Calculated properties

Within GGA-PBE, substitutional Bi on the Sn site in Sn2GeSiO8 (Cmmm, #65) (1 in 4) is found to have an a-axis length of 6.495 Å, a unit-cell parameter b of 6.642 Å, a c of 6.156 Å, a ⟨d_NN⟩ (dopant site, 6-fold coordination) of 2.186 Å and a relative change in volume per atom of 3.684 %. Within GGA-PBEsol, ordered SnS1.5Se0.5 (Ima2, #46) is found to have an a-axis length of 7.482 Å, a unit-cell parameter b of 10.44 Å and a c of 7.359 Å.